- AlB2-type titanium diboride in P6/mmm: optB88-vdW (remark: doubtful) bare c-axis plasma frequency ω$_{p}$,c 3.362 eV
- SrAg$_{2}$Al in R$\bar{3}$m: DFT (r2SCAN) (remark: doubtful) bare c-axis plasma frequency ω$_{p}$,c 3.046 eV, product of resistivity and electron mean free path along the c direction 34.63 10⁻¹⁶ Ω m²
- SrLaAu$_{2}$Sb$_{2}$ in P$\bar{3}$m1: DFT (r2SCAN) (remark: doubtful) bare c-axis plasma frequency ω$_{p}$,c 1.186 eV, product of resistivity and electron mean free path along the c direction 112.2 10⁻¹⁶ Ω m²
- BaCaCd$_{2}$Ag$_{2}$ in P$\bar{3}$m1: DFT (PBEsol) (remark: doubtful) bare c-axis plasma frequency ω$_{p}$,c 2.986 eV
- MgYSiGe$_{2}$ in P3m1: DFT (r2SCAN) (remark: doubtful) bare c-axis plasma frequency ω$_{p}$,c 0.966 eV, product of resistivity and electron mean free path along the c direction 361.6 10⁻¹⁶ Ω m²
- NbNi$_{2}$Al in P4/mmm: r2SCAN+rVV10 (remark: doubtful) bare c-axis plasma frequency ω$_{p}$,c 4.975 eV
- V$_{2}$In in I4/mmm, +1.5% uniaxial strain along [001]: DFT (PBEsol) (remark: doubtful) bare c-axis plasma frequency ω$_{p}$,c 2.033 eV
- BaPdNiSi in R3m, on the lattice of BaPdNiGa: DFT (PBEsol) (remark: doubtful) bare c-axis plasma frequency ω$_{p}$,c 1.761 eV
- ScHfCu4 in P4/mmm: DFT (PBEsol) (remark: doubtful) bare c-axis plasma frequency ω$_{p}$,c 2.252 eV, product of resistivity and electron mean free path along the c direction 54.02 10⁻¹⁶ Ω m²
- MoRhPt in I4mm: DFT (r2SCAN) (remark: doubtful) bare c-axis plasma frequency ω$_{p}$,c 4.373 eV
- Ca$_{2}$YZn$_{3}$ in P4/mmm: DFT (r2SCAN) (remark: doubtful) bare c-axis plasma frequency ω$_{p}$,c 4.204 eV
- NiIr$_{2}$ in P$\bar{3}$m1, on the lattice of RuIr2: DFT (PBEsol) bare c-axis plasma frequency ω$_{p}$,c 6.833 eV, ρ × λ (directional average) 4.875 10⁻¹⁶ Ω m², ρ$_{0λ}$ within the basal plane 4.760 10⁻¹⁶ Ω m², product of resistivity and electron mean free path along the c direction 5.123 10⁻¹⁶ Ω m²
- YTiCu$_{2}$ in P4/mmm, on the lattice of YTiRu2: DFT (PBEsol) bare c-axis plasma frequency ω$_{p}$,c 3.505 eV, ρ × λ (directional average) 9.977 10⁻¹⁶ Ω m², ρ$_{0λ}$ within the basal plane 8.654 10⁻¹⁶ Ω m², product of resistivity and electron mean free path along the c direction 14.37 10⁻¹⁶ Ω m²
- Ti3HfIn2 in P4/mmm: DFT (PBEsol) (remark: doubtful) bare c-axis plasma frequency ω$_{p}$,c 2.482 eV, product of resistivity and electron mean free path along the c direction 30.00 10⁻¹⁶ Ω m²
- TiAgCu2 in I4/mmm, on the lattice of TiRhCu2: DFT (PBEsol) (remark: doubtful) bare c-axis plasma frequency ω$_{p}$,c 2.039 eV
- WPtCu in I4mm: r2SCAN+rVV10 (remark: doubtful) bare c-axis plasma frequency ω$_{p}$,c 4.129 eV
- Lu$_{2}$CuAl$_{3}$ in P3m1, on the lattice of Y2CuAl3: DFT (PBEsol) (remark: doubtful) bare c-axis plasma frequency ω$_{p}$,c 1.636 eV
- Lu$_{2}$AuCuGe$_{2}$ in P3m1, on the lattice of Y2AuCuGe2: DFT (PBEsol) (remark: doubtful) bare c-axis plasma frequency ω$_{p}$,c 1.205 eV, product of resistivity and electron mean free path along the c direction 125.0 10⁻¹⁶ Ω m²
- rhodium monoboride (RhB) in P$\bar{6}$m2: DFT (r2SCAN) (remark: doubtful) bare c-axis plasma frequency ω$_{p}$,c 2.644 eV
- Ba$_{2}$Zn$_{2}$GeSn in P$\bar{6}$m2: DFT (PBEsol) (remark: doubtful) bare c-axis plasma frequency ω$_{p}$,c 1.087 eV
- YScSe$_{2}$ in R3m: DFT (r2SCAN) (remark: doubtful) bare c-axis plasma frequency ω$_{p}$,c 1.491 eV
- Ti$_{3}$Cu$_{2}$ in I4/mmm: DFT (PBEsol) (remark: doubtful) bare c-axis plasma frequency ω$_{p}$,c 2.938 eV
- V$_{4}$Ta in R$\bar{3}$m: DFT (r2SCAN) (remark: doubtful) bare c-axis plasma frequency ω$_{p}$,c 6.070 eV
- Ru2PtIn in I4/mmm: DFT (r2SCAN) (remark: doubtful) bare c-axis plasma frequency ω$_{p}$,c 4.237 eV
- TiCu$_{2}$Ga in P4/mmm: DFT (PBEsol) bare c-axis plasma frequency ω$_{p}$,c 6.112 eV, ρ × λ (directional average) 7.397 10⁻¹⁶ Ω m², ρ$_{0λ}$ within the basal plane 9.545 10⁻¹⁶ Ω m², product of resistivity and electron mean free path along the c direction 5.100 10⁻¹⁶ Ω m², energy relative to the Fm$\bar{3}$m phase 96.33 meV per atom, Poisson's ratio (Voigt–Reuss–Hill average) 0.347
- SrZrCu$_{2}$Zn$_{2}$ in P$\bar{3}$m1: DFT (r2SCAN) (remark: doubtful) bare c-axis plasma frequency ω$_{p}$,c 1.936 eV, product of resistivity and electron mean free path along the c direction 50.64 10⁻¹⁶ Ω m²
- Y$_{2}$Zn$_{2}$Te in P$\bar{6}$m2: DFT (PBEsol) (remark: doubtful: two programs disagree under PBEsol) bare c-axis plasma frequency ω$_{p}$,c 2.047 eV
- GaSnO$_{2}$ in R$\bar{3}$m: DFT (r2SCAN) (remark: doubtful) bare c-axis plasma frequency ω$_{p}$,c 1.600 eV, product of resistivity and electron mean free path along the c direction 203.5 10⁻¹⁶ Ω m²
- RuGa$_{2}$ in P4/mmm: DFT (PBEsol) bare c-axis plasma frequency ω$_{p}$,c 5.897 eV, ρ × λ (directional average) 9.990 10⁻¹⁶ Ω m², ρ$_{0λ}$ within the basal plane 9.382 10⁻¹⁶ Ω m², product of resistivity and electron mean free path along the c direction 11.48 10⁻¹⁶ Ω m², Poisson's ratio (Voigt–Reuss–Hill average) 0.287, longitudinal sound velocity v$_{l}$ (polycrystalline) 5.491 km s⁻¹
- Hf$_{2}$NbRu$_{2}$Cu in P4mm: DFT (PBEsol) (remark: doubtful) bare c-axis plasma frequency ω$_{p}$,c 2.150 eV, product of resistivity and electron mean free path along the c direction 53.48 10⁻¹⁶ Ω m²
- Ta$_{3}$RhPt$_{2}$ in P4/mmm: DFT (PBEsol) (remark: doubtful) bare c-axis plasma frequency ω$_{p}$,c 5.330 eV
- AlZr2Au3 in P4/mmm, on the lattice of MgZr2Au3: DFT (PBEsol) (remark: doubtful) bare c-axis plasma frequency ω$_{p}$,c 4.871 eV